DFT-PBEsol gives Mo2AuC (space group R3m) a volume of 13.5 Å³ per atom.